First-principles data

Compound; System; Theory; Remark; log10(k1/s⁻¹), forward step, T = 200 °C; log10(k1/s⁻¹), forward step, T = 300 °C; log10(k1/s⁻¹), forward step, T = 400 °C
reaction Ir(EtCp)(chd)* → Ir(cyclo[CH2CHCHCHCHCH])(EtCp)* + H* on Ir(111) precovered with 7.4 O per nm²; 1.61 nm² cell, chd: 1,3-cyclohexadiene; harmonic transition-state theory on r2SCAN+rVV10//rev-vdW-DF2; "the same calculation in rev-vdW-DF2 missed its lab check on clean surfaces' barriers; includes a transfer of charge that depends on the cell, and is probably overstated; an adsorbed state may be short-lived; may be too fast, as any rise to the separated fragments isn't counted"; 9.5; 10.0; 10.4